DFT results

DFT (r2SCAN) predicts that Cu₂Pt₃Pd₇ (space group No. 10) has a formation energy of 0.0 eV/atom.
DFT (r2SCAN) gives ZrB₁₂H₁₂ (space group No. 15) a formation energy of -0.2 eV/atom.